Ba2GaSn6 (Fm-3m) by r2SCAN → states at the Fermi level per eV per atom of its element (Ba 5d) 0.29, states at the Fermi level per eV per atom of its element (Ga 4s) 0.41, states at the Fermi level per eV per atom of its element (Ga 4p) 0.027, states at the Fermi level per eV per atom of its element (Sn 5s) 0.040, states at the Fermi level per eV per atom of its element (Sn 5p) 0.36
Pd12PtAg3 (P4/mmm) by r2SCAN → states at the Fermi level per eV per atom of its element (Pd 4d) 1.12, states at the Fermi level per eV per atom of its element (Pt 5d) 1.26, states at the Fermi level per eV per atom of its element (Ag 4d) 0.075
La5Ni2Al3 (Cmcm) by r2SCAN → states at the Fermi level per eV per atom of its element (La 5d) 0.95, states at the Fermi level per eV per atom of its element (La 4f) 0.10, states at the Fermi level per eV per atom of its element (Ni 3d) 0.46, states at the Fermi level per eV per atom of its element (Al 3p) 0.51
RbKHg2As2 (P-3m1) by r2SCAN+rVV10 → states at the Fermi level per eV per atom of its element (Hg 5d) 0.009, states at the Fermi level per eV per atom of its element (As 4s) 0.00, states at the Fermi level per eV per atom of its element (As 4p) 0.082
Ti2Ni5Rh (Pbam) by r2SCAN → states at the Fermi level per eV per atom of its element (Ti 3d) 0.14, states at the Fermi level per eV per atom of its element (Ni 3d) 0.64, states at the Fermi level per eV per atom of its element (Rh 4d) 0.45
Nb3Te4Se2 (P3m1) by r2SCAN+rVV10 → states at the Fermi level per eV per atom of its element (Nb 4d) 0.89, states at the Fermi level per eV per atom of its element (Te 5s) 0.005, states at the Fermi level per eV per atom of its element (Te 5p) 0.11, states at the Fermi level per eV per atom of its element (Se 4p) 0.14
Zr8ZnC4 (I4/m) by r2SCAN → states at the Fermi level per eV per atom of its element (Zr 4d) 0.73, states at the Fermi level per eV per atom of its element (Zn 3d) 0.012, states at the Fermi level per eV per atom of its element (C 2p) 0.091
LaNiAg2 (Cmcm) by r2SCAN → states at the Fermi level per eV per atom of its element (La 5d) 0.67, states at the Fermi level per eV per atom of its element (La 4f) 0.081, states at the Fermi level per eV per atom of its element (Ni 3d) 0.46, states at the Fermi level per eV per atom of its element (Ag 4d) 0.043
CaZnIn4 (Cmcm) by r2SCAN → states at the Fermi level per eV per atom of its element (Ca 3d) 0.31, states at the Fermi level per eV per atom of its element (Zn 3d) 0.010, states at the Fermi level per eV per atom of its element (In 5s) 0.12, states at the Fermi level per eV per atom of its element (In 5p) 0.29
FeNb3Se8S2 (Pm) by r2SCAN+rVV10 → states at the Fermi level per eV per atom of its element (Fe 3d) 0.72, states at the Fermi level per eV per atom of its element (Nb 4d) 0.50, states at the Fermi level per eV per atom of its element (Se 4p) 0.18, states at the Fermi level per eV per atom of its element (S 3p) 0.19
MnFeAl4 (P4/mmm) by r2SCAN → states at the Fermi level per eV per atom of its element (Mn 3d) 0.56, states at the Fermi level per eV per atom of its element (Fe 3d) 0.15, states at the Fermi level per eV per atom of its element (Al 3p) 0.088
Pr2Co2SiC (Immm) by r2SCAN → states at the Fermi level per eV per atom of its element (Pr 5d) 0.39, states at the Fermi level per eV per atom of its element (Co 3d) 0.45, states at the Fermi level per eV per atom of its element (Si 3p) 0.22, states at the Fermi level per eV per atom of its element (C 2p) 0.20